First-principles data

formula & symmetry & case & theory & remark & result & experimental value \\
\hline
Co2LaSbAs & Fmm2 & - & HSE06 & - & calculated band-gap energy 0.00 eV & - \\
Mg3Cd2S2Te3 & R3m & +1% (0001) biaxial strain & r2SCAN & - & mean atomic volume 30.4 Å³/atom & - \\
ScNb2Mn3 & P4/mmm & - & LDA & - & calculated band-gap energy 0.00 eV & - \\
NiV4 & C2/m & - & MACE-MPA-0 (machine-learned potential) & - & modulus of rigidity (Hill average) 61.47 GPa; polycrystalline Young's modulus (Hill) 166.0 GPa; νH 0.350; vL (polycrystal) 6.267 km s⁻¹; shear sound speed (polycrystalline) 3.009 km s⁻¹; Debye temperature from elastic constants 430.2 K & - \\
TiNb2SiC4 & P3m1 & +1.6% strain applied along the [11-20] axis & r2SCAN & without LO-TO splitting & top zone-centre optical mode 729 1/cm & - \\
Cd2SeTe & I-42d & P = 1.5 GPa & RS-DDH & - & calculated lowest direct bandgap 1.510 eV & - \\
CdI2-type SnSe2 & - & - & LDA & - & calculated band-gap energy 0.49 eV & band gap 1.0 eV (CdI2 type (C6), indirect) \\
VZr2C3 & P-3m1 & using the Ta2VC3 cell parameters & mBEEF & - & density of states N(E) averaged over approximately EF ± 0.2 eV 0.347 states/eV per atom & - \\
Ga2AgPTe2 & I-4m2 & - & rMGGAC & - & calculated lowest direct bandgap 1.093 eV & - \\
YN2 & C2/c & - & GAM & - & E_form -0.43 eV per atom & - \\
CuIr2Ti & I4/mmm & - & r2SCAN & - & phonon resistivity ρph perpendicular to c at room temperature 24.23 uOhm cm; phonon contribution to the c-axis resistivity at room temperature 23.05 uOhm cm; electron-phonon coupling constant λ 0.644; mean free path of electrons at room temperature 3.926 nm & - \\
Ga2ZnRh6Hf3 & Immm & - & PET-MAD-S 1.6 (machine-learned potential) & - & mean atomic volume 15.3 Å³/atom & - \\
MgRbAsBrCl5 & P1 & - & r2SCAN+SOC & - & E_form -1.53 eV per atom & - \\
Zn2CuY3 & P4/mmm & - & HSE06 & without LO-TO splitting & top zone-centre optical mode 154 1/cm & - \\
SrMg2Y & Fm-3m & - & PBEsol & - & C44 28.09 GPa; unscreened plasma energy averaged over polarisation directions 3.502 eV; ⟨ρλ⟩ (orientational average) 14.55 10⁻¹⁶ Ω m²; νH 0.277; vL (polycrystal) 4.123 km s⁻¹; shear sound speed (polycrystalline) 2.289 km s⁻¹ & - \\
HgLi2SiSe4 & I-42m & - & PBEsol & - & mean atomic volume 23.5 Å³/atom & - \\